DFT results

compound	functional	breaking O-Si bond distance at the TS [Å]	magnitude of the TS imaginary frequency with the slab atoms held fixed [cm^-1]	q_ads(TS), net Bader charge [e]	ΔE_ZPE‡ for the forward reaction [eV]
surface reaction SiCl₂OH_ads → SiCl₂_ads + OH_ads on Mo₅Si₃(110), Si termination	rev-vdW-DF2	2.45	150	-0.79	-0.03